Compound, Case, Method, Remark, Mean length of the bonds involved in the stretch [Å]
α-cristobalite SiO₂(101) with a single-silanol density of 4.9 nm⁻², "band of the antisymmetric N-C stretch of CH3 bonded to N (the highest in wavenumber of 3 such; one mode per cell) at the reacting site after the step Hf-O-H* + SiH(NMe2)3 → Hf-O-SiH(NMe2)2* + HNMe2 (earlier: HfCl4 binds at O-H and loses Cl as HCl, then H2O replaces the grafted group's Cl with OH, releasing HCl (three times)), 1.6 nm² cell", rev-vdW-DF2, the product may have lower forms, 1.455